LDA on r²SCAN+rVV10 geometries run on substrate-free ZrO2 film with a thickness of 6 cation layers, cut parallel to the (100) plane of the polar Pca21 crystal, 1×2 surface cell, polar axis c, bare, 1 Ba on the Zr sublattice and 1 O vacancy per 51 Å² cell, defects in the middle layers (remark: not checked against measurements) finished: E_sol per Ba (rocksalt BaO → monoclinic ZrO2) = 1.216 eV per Ba, absolute difference in vacuum-level step between the doped and undoped films = 0.75 eV